DFT results

compound  space group  case  theory  remark  result
bare θ-TaN(0001), ending in Ta  -  surface Ta atom (bonded to 3 N, and to Mo and Cl of the adsorbate; level with the adsorbate-free surface's top heavy atom) beside reacted MoO2Cl2 (split into ClMo (on Ta), 2 × O (on Ta) and Cl (on Ta)), coverage 1.12 per nm²  r2SCAN+rVV10  the surface is metastable, as it has a lower form; other products may be lower  shortest bond length Ta-N 2.21 Å; longest bond length Ta-N 2.25 Å; bond length Ta-Mo (to the adsorbate) 2.50 Å; bond length Ta-Cl (to the adsorbate) 2.59 Å
4-atom manganese nucleus on the clean RuAl(110) surface  -  lowest form found, unreacted with the surface  r2SCAN+rVV10  this method missed its lab check; a larger cell may hold a lower, longer shape; the program warned about an electronic state; the slab's magnetism may be an artefact  binding energy per atom against isolated adatoms (positive if bound) 0.08 eV; energy to detach one atom as an isolated adatom -0.11 eV; binding energy per atom against free atoms (positive if bound) 3.57 eV; energy to split into adsorbed clusters of 2 and 2 atoms -0.16 eV
β-Ga2O3  C2/m, monoclinic  defect pair of a H interstitial defect and C substituting for O, on the O site with 3 Ga neighbours at a mean 1.91 Å, net spin 0 μB at charge +3 and 1 μB at charge +2, in a metastable form at charge +3  r²SCAN  it has rearranged away from the named sites; one charge is never the lowest (negative U); one vibration describes it poorly; the host also self-traps holes; such barriers missed their lab check, and real ones can be far lower  classical capture barrier from the configuration-coordinate curves (hole capture at charge +2) 0.09 eV
monoclinic HfO2  P21/c  Ba on Hf's site next to N on O's site, charge -1, on the O site with 3 Hf at 2.04 to 2.14 Å, atom: N with 1 O at 1.50 Å, 3 Hf at 2.06 to 2.50 Å and 1 Ba at 2.66 Å, part of the defect  r²SCAN  -  Bader charge of N (ground state) -0.97 e
dehydrated a-SiO2 surface carrying free OH groups (1.4 per nm²) alongside strained, exposed Si atoms  -  C atom (bonded to 3 H and N; one of 4 alike) of intact adsorbed Zr(NEtMe)4, coverage 0.69 per nm²  r2SCAN+rVV10  one small patch, and a learned potential made the glass; the surface is metastable, as it has a lower form; at best metastable, as a reacted form is lower  shortest bond length C-H 1.09 Å; longest bond length C-H 1.10 Å; bond length C-N 1.45 Å; height above the adsorbate-free surface's top heavy atom 1.7 Å
interstitial O in amorphous Ga-Zn oxide (Ga:Zn = 1:1)  -  at a site where it rests at charge 0 as a peroxide ion, with O bonded to Zn at 1.96 Å, Zn at 2.07 Å, and O bonded to Zn at 2.03 Å, Zn at 2.16 Å, Zn at 2.19 Å, Zn at 2.42 Å, Fermi level at the conduction band minimum, against ½O2  r²SCAN  a learned potential made the glass; not checked against measurements, and a related check on crystals missed; one site in one model; may include the glass's own relaxation  formation energy (charge 0) 0.72 eV; formation energy (charge -2) -2.04 eV
Mg3CdTe4  P-43m, cubic  N interstitial defect, an ordered alloy, in the growth that favours it most, with chemical potentials relative to the elements of -1.03 eV for N  r2SCAN+rVV10 with HSE06 band edges  a lower state may be missing; an unsure finite-size correction; not checked against measurements  formation energy with Fermi level at valence band top (charge -3) 10.42 eV
reaction Sc(Me-amd)Cp2* → Sc(Me-amd)(Cp)* + (Cp)* on Sc/Si-terminated ScSi(010) (axes c < a < b)  -  Me-amd: N,N'-dimethylacetamidinate  RPBE//rev-vdW-DF2  this method puts whole depositions too far uphill; an adsorbate's ring lies on the surface, and has nearly left its metal  reaction energy (each species adsorbed separately) -1.14 eV
2H-MoS2  P63/mmc  Ti on Mo's site next to a vacancy of S, 2H polytype, at the measured lattice, charge -2, atom: Mo with 5 S at 2.37 to 2.40 Å, 2.4 Å from the defect  r2SCAN ΔSCF  such values missed their lab check, which had only other elements  core-level Mo 3d binding-energy shift (relative to the perfect crystal) -1.24 eV; initial-state part of the Mo 3d shift (relative to the perfect crystal) -1.13 eV; final-state (screening) part of the Mo 3d shift (relative to the perfect crystal) -0.11 eV
an O vacancy with 2 N in place of 2 O beside it near the interface of amorphous SiO2 on amorphous InGaZnO4  -  0.3 Å into the amorphous SiO2 from interface 1  HSE06  one site in one model; a nearby site is lower; a lower state of another sort isn't counted; involves a charge at which two N have bonded as N2 or its anion; the defect moves or rebonds away from this site; includes a wider rearrangement of the stack; an unsure charge correction; not checked against measurements  passivation reaction energy (negative if exothermic) exchanging atoms with N2 molecules and O2 molecules (Fermi level at mid-gap of amorphous InGaZnO4) 5.54 eV
amorphous indium gallium oxide with an atomic In:Ga ratio of 1:5  -  Ga atom (bonded to 4 O at 1.84 to 1.88 Å) (the lower in coupling of 2 such), defect-free, quenched sample 8  LAK on r2SCAN geometries  such values missed their lab check; a learned potential made the glass  quadrupole coupling C_Q of ⁷¹Ga -15.8 MHz
α-Al2O3  R-3c, rhombohedral  defect pair of Si substituting for Al and La substituting for Al, in its lowest form at each charge  HSE06  not checked against measurements  lowest principal value of the elastic dipole (positive if it expands the crystal) (charge +1, Fermi level at the valence band top) 19.3 eV; middle principal value of the elastic dipole (positive if it expands the crystal) (charge +1, Fermi level at the valence band top) 26.0 eV; highest principal value of the elastic dipole (positive if it expands the crystal) (charge +1, Fermi level at the valence band top) 26.0 eV